{"formula": "Q³ α-cristobalite SiO2(101) surface (4.9 SiOH nm⁻²)", "case": "band of the bend of CH bonded to two C and Ru (mixed with the C-C stretch of CH bonded to two C and Ru; the 3rd highest in wavenumber of 5 such; 2 modes per cell) at the reacting site after the step O-H* + Ru(EtCp)(dmpd) → O-Ru(EtCp)* + Hdmpd (dmpd = 2,4-dimethylpentadienyl), 1.6 nm² surface cell", "xc": "r2SCAN+rVV10", "remark": "the product may have lower forms", "band composition (share of the assigned motion) [%]": 42}